{"compound": "(11-20) ordered Sn0.5Si0.5C surface", "space_group": "R3m", "system": "6.7 Å thick layer", "method": "PBE", "theoretical smallest direct gap [eV]": 0.585}
{"compound": "4H-BaMnO3", "system": "neutral barium vacancy (site 1 of 2), 40 atoms/cell", "method": "PBEsol", "remark": "not the ground state", "mean outward displacement of first-shell atoms from the defect site [angstrom]": 0.011, "maximum displacement of a host atom from its unrelaxed position [angstrom]": 0.090}